Calculated properties

DFT-LDA gives an isolated sheet of TaTe4I (P-1) (1-layer slab) an IP of 5.17 eV. r2SCAN+rVV10 gives HfTaS2Te2 (P3m1) a D(E) averaged from about 0.4 eV below to about 0.4 eV above E_F of 0.428 states/eV per atom. HSE predicts that the (100) surface of Cd2Zn3S4Se (Imm2) (7.9 Å film) has a theoretical energy band gap of 2.87 eV. TM predicts that an isolated sheet of hafnium tantalum selenide HfTa2Se6 (C2/m) (N = 2 layers) has a work function of 4.92 eV.